Simulation summary

Crystal  Space group  System  Method  Result  measured
FNRe  #29  non-spin-polarized  DFT-r2SCAN  E_form -0.8 eV atom⁻¹  -
Cl₂CuFH  #62  bands: r2scan  constrained RPA (on r2SCAN's bands without spin)  cRPA Hubbard U for the frontier d bands 2.6 eV; U/W for the frontier d manifold in the constrained random-phase approximation 1.64; ratio of the intersite electron-transfer energy cost to the hopping-induced orbital broadening 1.78  -
strontium calcium bromide (SrCa₂Br₆)  #60  -  r2SCAN+rVV10  volume per atom 32 Å3/atom  -
Ta3W6As  P4/mmm  -  DFT-r2SCAN  net magnetic moment μ 0.0 μB per atom  -
BiCrO3  C2/c  -  DFT-PBE  net magnetic moment μ 0.0 μB per atom  saturation moment per atom 0.01 μB (in a saturating field, approximate weak net moment of antiferromagnet, below 120 K)
Zn(OH)₂·2H₂O  #5  compare: mixture  DFT-PBE  bandgap (GGA-PBE) 3.51 eV  -
intermetallic Eu₂In  #62  -  DFT-PBE  density 6.88 g/cc; signed distance to the hull of all other phases (positive above) -14 meV per atom; atomisation energy per atom 2.44 eV atom⁻¹; electronic density of states at the Fermi level N(EF) 1.67 per eV per atom  -
intermetallic Ba₁₃Ni₂Zn₄  #71  -  DFT-r2SCAN  net magnetic moment μ 0.1 μB per atom  -